Computed values

Task: estimate the PET-MAD-S 1.6 (machine-learned potential) result for rock-salt LiCl [Fm-3m] (+3% biaxial strain in the (110) plane).
Answer: energy relative to the unstrained structure 6.762 meV per atom and half-trace of the in-plane stress tensor (compression negative) 2.079 GPa